DFT results

When the reaction Y(HCOO)2* + F* + HCOOH(g) → Y(HCOO)3* + HF(g) at a top Y atom (originally bonded to 3 O and 3 F) on surface-fluorinated bixbyite Y2O3(111) (F coverage: 3.1 atoms/nm²) (1.94 nm² supercell) is calculated with HSE06-D3(BJ)//r2SCAN+rVV10 (remark: not checked against measurements; a state may be metastable), the ligand uptake energy (negative = exothermic) is 0.08 eV. When Re_Ga in monoclinic Ga2O3 (charge +1, spin 3/2, on the Ga site with 6 O at a mean 2.00 Å, about Cs symmetry, nucleus: O with 2 Ga at 1.85 Å and 1 Re at 2.00 Å, 2.0 Å from the atom with the most spin) is calculated with HSE06, the ¹⁷O A-tensor eigenvalue of smallest magnitude is 0.55 MHz, the ¹⁷O principal hyperfine coupling constant (middle by magnitude) is 4.88 MHz, the ¹⁷O HFC principal value Aii (greatest in magnitude) is -6.44 MHz and the core spin-polarisation contribution to A_iso(¹⁷O) is 3.25 MHz.